the study of a defect (r2SCAN+rVV10, against HSE06's band edges) gives P on S's site in LiZn3InS5 (C2) an energy of formation of the defect with the Fermi energy at the gap centre, in the growth limit that favours it of 1.36 eV.
the study of a defect (r2SCAN+rVV10, against HSE06's band edges, with one trapped carrier's self-interaction removed) predicts that the point defect S_Cl in RbKPbSnBr₂Cl₄ (P-1) has an energy of formation of the defect with the Fermi energy at the gap centre, in the growth limit that favours it of 0.07 eV.
the study of a defect (r2SCAN, against HSE06's band edges) predicts that Cr on Ge's site in Ba3Ge8Si4O27 (C2) has an energy of formation of the defect with the Fermi energy at the gap centre, in the growth limit that favours it of 0.57 eV.
the study of a defect (r2SCAN, against HSE06's band edges) predicts that the point defect Clᵢ in orthorhombic CaGeO₃ perovskite has an energy of formation of the defect with the Fermi energy at the gap centre, in the growth limit that favours it of 7.72 eV and a Cl_i formation energy (EF at midgap, elemental Cl reference) of 6.52 eV.
the study of a defect (r2SCAN, against HSE06's band edges) gives interstitial H in YCu2ScTe2Se2 (R3m) an energy of formation of the defect with the Fermi energy at the gap centre, in the growth limit that favours it of 1.25 eV.
the study of a defect (r2SCAN, against HSE06's band edges) predicts that the point defect Hᵢ in 3R-CuAlO₂ has an energy of formation of the defect with the Fermi energy at the gap centre, in the growth limit that favours it of 1.84 eV.
the study of a defect (r2SCAN+rVV10, against HSE06's band edges) predicts that P on S's site in As4S6 (Fd-3m) has an energy of formation of the defect with the Fermi energy at the gap centre, in the growth limit that favours it of 2.35 eV.
the study of a defect (r2SCAN+rVV10, against HSE06's band edges) gives the point defect Hᵢ in Ba₃AlBi₃ (Cmce) an energy of formation of the defect with the Fermi energy at the gap centre, in the growth limit that favours it of 0.96 eV.
the study of a defect (r2SCAN+rVV10, against HSE06's band edges) gives the point defect Si_P in LiAgP₂S₆ (C2/m) an energy of formation of the defect with the Fermi energy at the gap centre, in the growth limit that favours it of 0.29 eV.
the study of a defect (r2SCAN, against HSE06's band edges) predicts that the point defect Ga_Ge in Ag₂BeGeS₄ (Pc) has an energy of formation of the defect with the Fermi energy at the gap centre, in the growth limit that favours it of 0.13 eV.
the study of a defect (r2SCAN, against HSE06's band edges) gives the point defect Hᵢ in CaInI₃ (Pnma) an energy of formation of the defect with the Fermi energy at the gap centre, in the growth limit that favours it of 1.75 eV.
the study of a defect (r2SCAN, against HSE06's band edges) gives the point defect Hᵢ in CsAg₅Te₃ (P4₂/mnm) an energy of formation of the defect with the Fermi energy at the gap centre, in the growth limit that favours it of 1.43 eV.
the study of a defect (r2SCAN+rVV10, against HSE06's band edges) predicts that the point defect Hᵢ in CuZnAlTe₃ (Cm) has an energy of formation of the defect with the Fermi energy at the gap centre, in the growth limit that favours it of 1.14 eV.
the study of a defect (r2SCAN, against HSE06's band edges) predicts that interstitial H in CuHgBe2InTe5 (C2) has an energy of formation of the defect with the Fermi energy at the gap centre, in the growth limit that favours it of 1.46 eV.
the study of a defect (r2SCAN+rVV10, against HSE06's band edges) predicts that the point defect Hᵢ in LiBC (P6₃/mmc) has an energy of formation of the defect with the Fermi energy at the gap centre, in the growth limit that favours it of 1.88 eV.
the study of a defect (r2SCAN+rVV10, against HSE06's band edges) predicts that the point defect Si_P in ordered AlAs₀.₂₅P₀.₇₅ (P6₃mc) has an energy of formation of the defect with the Fermi energy at the gap centre, in the growth limit that favours it of 0.97 eV.
the study of a defect (r2SCAN+rVV10, against HSE06's band edges) gives the point defect Hᵢ in CuBe₂GaTe₄ (I-42m) an energy of formation of the defect with the Fermi energy at the gap centre, in the growth limit that favours it of 1.78 eV.
the study of a defect (r2SCAN+rVV10, against HSE06's band edges, with one trapped carrier's self-interaction removed) predicts that the point defect Li_Mg in zinc-blende MgSe has an energy of formation of the defect with the Fermi energy at the gap centre, in the growth limit that favours it of 0.38 eV.
the study of a defect (r2SCAN, against HSE06's band edges, with one trapped carrier's self-interaction removed) gives the point defect Li_Be in MgBe₂Te₃ (Cmc2₁) an energy of formation of the defect with the Fermi energy at the gap centre, in the growth limit that favours it of -0.24 eV.
the study of a defect (r2SCAN+rVV10, against HSE06's band edges, with one trapped carrier's self-interaction removed) predicts that the point defect Ca_La in La₂MgPtO₆ (P2₁/c) has an energy of formation of the defect with the Fermi energy at the gap centre, in the growth limit that favours it of -0.47 eV.
the study of a defect (r2SCAN+rVV10, against HSE06's band edges) predicts that C on N's site in CdSiN2 (Pna21) has an energy of formation of the defect with the Fermi energy at the gap centre, in the growth limit that favours it of 3.66 eV.
the study of a defect (r2SCAN, against HSE06's band edges) predicts that the point defect Agᵢ in ordered HfGe₀.₅Si₀.₅O₄ (P-1) has an energy of formation of the defect with the Fermi energy at the gap centre, in the growth limit that favours it of 6.96 eV and an Ag_i formation energy (EF at midgap, elemental Ag reference) of 6.96 eV.
the study of a defect (r2SCAN+rVV10, against HSE06's band edges) gives the point defect Hᵢ in ordered BeSn₀.₅Si₀.₅As₂ (P222₁) an energy of formation of the defect with the Fermi energy at the gap centre, in the growth limit that favours it of 1.87 eV.
the study of a defect (r2SCAN, against HSE06's band edges) gives the point defect Fe_Al in Sr₂Al₂S₅ (C2/c) an energy of formation of the defect with the Fermi energy at the gap centre, in the growth limit that favours it of 0.14 eV.